## RuSbAs (P2_1/c)
PBEsol results
remark: without LO-TO splitting
highest-frequency Γ mode without LO–TO splitting: 270 cm⁻¹

## FeIrGa (P-62m)
PBEsol results
remark: without LO-TO splitting
highest-frequency Γ mode without LO–TO splitting: 257 cm⁻¹

## LaZrNbN3 (P2_1/m)
PBEsol results
remark: without LO-TO splitting
highest-frequency Γ mode without LO–TO splitting: 606 cm⁻¹

## Sc2SbS (R3m)
PBEsol results
remark: without LO-TO splitting
highest-frequency Γ mode without LO–TO splitting: 327 cm⁻¹

## Th2Pd2In (P4/mbm)
PBEsol results
remark: without LO-TO splitting
highest-frequency Γ mode without LO–TO splitting: 164 cm⁻¹

## ScAuZnAl (F-43m)
PET-MAD-S 1.6 (machine-learned potential) results
remark: without LO-TO splitting
highest-frequency Γ mode without LO–TO splitting: 238 cm⁻¹

## MoPtPdNi (P4mm)
PET-OMat-S (machine-learned potential) results
remark: without LO-TO splitting
highest-frequency Γ mode without LO–TO splitting: 250 cm⁻¹

## In5As2Sb3 (C2/m)
MACE-MPA-0 (machine-learned potential) results
remark: without LO-TO splitting
highest-frequency Γ mode without LO–TO splitting: 129 cm⁻¹

## BaRu2BP (I4mm)
r2SCAN results
remark: without LO-TO splitting
highest-frequency Γ mode without LO–TO splitting: 531 cm⁻¹

## Ag2PdSn (P-6m2)
PET-OMAD-S (machine-learned potential) results
remark: without LO-TO splitting
highest-frequency Γ mode without LO–TO splitting: 186 cm⁻¹

## HgZn4SeTe4 (R3m)
Stillinger-Weber (force field) results
remark: without LO-TO splitting
highest-frequency Γ mode without LO–TO splitting: 301 cm⁻¹

## LaScPd2 (P4/mmm)
MACE-MPA-0 (machine-learned potential) results
remark: without LO-TO splitting
highest-frequency Γ mode without LO–TO splitting: 166 cm⁻¹